* Zr3S2Se4 [P3m1], using the Ti3S2Se4 cell parameters: DFT (LDA) density of states within about 0.2 eV of the Fermi level 0.239 states/eV per atom
* SnPtS2Te2 [P3m1], +2% biaxial strain in the (0001) plane: SCAN density of states within about 0.2 eV of the Fermi level 0.310 states/eV per atom
* PdMn7 [Fm-3m], -2% biaxial strain in the (001) plane: MVS (remark: doubtful) density of states within about 0.2 eV of the Fermi level 0.868 states/eV per atom, spin polarisation near the Fermi level -6.80 %, largest spin moment on one atom 3.236 μB
* Pt3Ni2Au [P4/mmm]: MS0 density of states within about 0.2 eV of the Fermi level 0.656 states/eV per atom, spin polarisation near the Fermi level -41.98 %, largest spin moment on one atom 1.105 μB
* Hf5Cd [P4/mmm], +2% uniaxial strain along [100]: DFT (LDA) density of states within about 0.2 eV of the Fermi level 1.229 states/eV per atom
* Ca2CuO3 [Immm], -2% (100) biaxial strain: optB88-vdW density of states within about 0.2 eV of the Fermi level 0.116 states/eV per atom
* Rh3Ag2Sb [P-3m1], +2.4% (0001) biaxial strain: DFT-r2SCAN density of states within about 0.2 eV of the Fermi level 0.881 states/eV per atom, energy relative to the unstrained cell 17.67 meV/atom, mean in-plane stress, positive in tension 7.155 GPa
* Mg2ScZn [P4mm]: r²SCAN+SOC density of states within about 0.2 eV of the Fermi level 0.719 states/eV per atom
* MgLaCu2 [Fm-3m], +3.6% biaxial strain in the (111) plane, other dimensions held: HSE12s density of states within about 0.2 eV of the Fermi level 0.801 states/eV per atom, mean Fermi velocity 4.217 10⁵ m/s, mean in-plane stress, positive in tension 3.241 GPa
* HfCuZn [P-6m2]: DFT-HSE06 density of states within about 0.2 eV of the Fermi level 0.566 states/eV per atom, mean Fermi velocity 5.211 10⁵ m/s
* W2MoPd [P4/mmm]: LDA (VWN) density of states within about 0.2 eV of the Fermi level 0.917 states/eV per atom, mean Fermi velocity 3.758 10⁵ m/s
* CrB-type VB, ε = -2.4% along [010], all other strain components zero: DFT-PBEsol density of states within about 0.2 eV of the Fermi level 0.287 states/eV per atom, mean Fermi velocity 4.018 10⁵ m/s, energy relative to the unstrained cell 11.54 meV/atom, uniaxial stress, positive in tension -17.93 GPa
* AgCo2Al3 [P4/mmm]: DFT-HSE06 density of states within about 0.2 eV of the Fermi level 0.282 states/eV per atom, shear modulus (Hill average) 82.35 GPa, Young's modulus (Hill average) 207.5 GPa, elastic constant C11 313.1 GPa, elastic constant C12 66.83 GPa, elastic constant C13 102.5 GPa
* Ta2MoCo [P4/mmm]: optB88-vdW density of states within about 0.2 eV of the Fermi level 0.803 states/eV per atom, mean Fermi velocity 3.324 10⁵ m/s
* Ta3Rh [Fm-3m]: DFT-r2SCAN density of states within about 0.2 eV of the Fermi level 0.458 states/eV per atom, mean Fermi velocity 3.570 10⁵ m/s
* InGaPSb [P3m1]: DFT-r2SCAN density of states within about 0.2 eV of the Fermi level 0.111 states/eV per atom